DFT results

Crystal & System & Theory & Remark & Thermodynamic charge transition level ε(-2/-3) referenced to the In0.5Ga0.5As valence band maximum [eV] \\
\hline
Ga vacancy near the Al2O3/In0.5Ga0.5As(001) (As-terminated) interface & 8.3 Å into the In0.5Ga0.5As from interface 1, the upper As-terminated (001) face of In0.5Ga0.5As against Al2O3, at a site bonded to 4 As & HISS & one site in one model; a metastable level in HSE06; not converged with the cell's size; the same calculation in HSE06 missed its lab check & 0.73 \\